DFT results

4H-SiC, doped with 10^17.7 cm⁻³ Al, grown at 1400 °C with anion share 0.9 by VASP (PBEsol with hybrid band edges) -> log10 hole carrier concentration (cm-3) 15.69, log10 of the compensating charge density in cm⁻³ 12.57, solute supersaturation Δμ -0.809 eV